Na2H11PO8 [Pmn2_1]; r2SCAN+D3(BJ)-ATM; calculated Eg^dir 6.047 eV
L12 PtNi3; PBEsol; V/N 12 Å³ per atom
Li2Ga3AlIn2 [Immm]; PBEsol; lowest zone-center optical phonon frequency (negative if imaginary) 23.56 cm-1
Ge2Te3 [P1]; HSE06; calculated E_gap 0.5 eV
Ir2CoAl3 [P4/mmm]; PBEsol; density of states N(E) averaged over approximately EF ± 0.2 eV 0.263 states/eV per atom; spin polarisation of the electronic states near the Fermi level 4.69 %; polycrystalline shear modulus in the Voigt-Reuss-Hill approximation 130.6 GPa; E_VRH 329.2 GPa; c11 382.2 GPa; c12 149.8 GPa
IrPO2F6 [Cmmm]; HSE06+D3; density ρ 4.525 g/cm³; mean NN distance 1.748 Å; unit cell dimension a 5.780 Å; length of lattice vector b 8.148 Å; unit-cell edge length c 5.753 Å; average distance from the P site to its 2 nearest neighbors 1.431 Å
Y2CuZn4Ga3 [P-4m2]; OFR2 (remark: doubtful: it includes the strain energy of another functional's geometry); formation enthalpy -0.4 eV per atom
C54H58Ge2 [P-1]; PET-OMAD-S+D3(BJ) (machine-learned potential); formation enthalpy 0.0 eV per atom
Sr2UNiO6 [Fm-3m]; PBEsol; largest on-site spin moment 1.430 μ_B; polycrystalline shear modulus in the Voigt-Reuss-Hill approximation 50.49 GPa; E_VRH 135.0 GPa; c11 226.5 GPa; c12 93.60 GPa; c44 41.97 GPa
Fe2Pd3Ni3 [Pmmm], -3% biaxial strain in the (001) plane; LDA; total magnetic moment per atom 1.1 μ_B/atom
Y2Fe3Al [R-3m]; optPBE-vdW; V/N 17 Å³ per atom
CrV3C2N2 [P-6m2]; HSE06; total magnetic moment per atom 0.5 μ_B/atom